Within r²SCAN, a (100)-oriented surface of magnesium manganese oxide Mg₃MnO₄ (space group I4/mmm) (film thickness 10.6 Å) (remark: not the ground state) is found to have an electron affinity of 1.7 eV.

A sheet of WMoS3Se (space group Cm) (3 layers) was studied in rVV10 (remark: doubtful), where its electron affinity equals 5.3 eV.

a (100)-oriented In₂PAs surface (space group Pmn2₁) (film thickness 6.3 Å) was studied in LDA, where its electron affinity equals 4.7 eV.

a (010)-oriented Sr₄O₃F₂ surface (space group C2/m) (film thickness 3.6 Å) was studied in LDA, where its electron affinity equals 0.6 eV.

The (110) surface of CdSn4Te5 (space group I4) (7.0 Å film) was studied in HSE06, where its electron affinity equals 3.6 eV.

Within LDA, a (100)-oriented CaInO₂Cl surface (space group C2/m) (film thickness 10.8 Å) is found to have an electron affinity of 5.0 eV.

Within HSE06+D3, a 2D slab of KSnFI₂ (space group P2₁/m) (1-layer slab) is found to have an electron affinity of 2.6 eV.

Within r2SCAN+D3(BJ), a Cl-on-I substitution (Cl_I) (site 2 of 2) in a sheet of Bi₂SSeI₂ (1 of 12 replaced) (remark: doubtful) is found to have an electron affinity of 4.5 eV.

A (100)-oriented surface of copper zinc oxide Cu₂ZnO₃ (space group Pmmn) (film thickness 3.9 Å) was studied in vdW-DF3-opt2, where its electron affinity equals 5.6 eV.

The (010) surface of Mg2CdSe3 (space group Cc) (19.0 Å film) was studied in N12-SX, where its electron affinity equals 3.5 eV.

A (100)-oriented surface of potassium gold bromide KAuBr₃ (space group C2/m) (film thickness 5.4 Å) was studied in HSE06, where its electron affinity equals 4.8 eV.

Within TASK, a sheet of FeMoO4Cl (space group P4/nmm) (1 layer) (remark: not the ground state) is found to have an electron affinity of 6.4 eV.

Within PBEsol, a (001)-oriented surface of barium scandium telluride BaScTe₃ (space group C2/m) (film thickness 8.1 Å) is found to have an electron affinity of 4.3 eV.

Within HSE06, the (11-20) surface of KCd2Zn2As3 (space group R-3m) (6.3 Å film) is found to have an electron affinity of 3.5 eV.

A (100)-oriented surface of barium gallium aluminum telluride BaGaAlTe₄ (space group P4/nbm) (film thickness 8.4 Å) was studied in r2SCAN+D4, where its electron affinity equals 3.7 eV.

A (110)-oriented surface of indium gallium antimonide InGa₂Sb₃ (space group Cmc2₁) (film thickness 8.6 Å) was studied in PBEsol, where its electron affinity equals 3.8 eV.